First-principles data

When tetragonal Ti₂Rh [I4/mmm, tetragonal] is calculated with PET-OMAD-S (machine-learned potential), the volume is 14.8 Å³ per atom.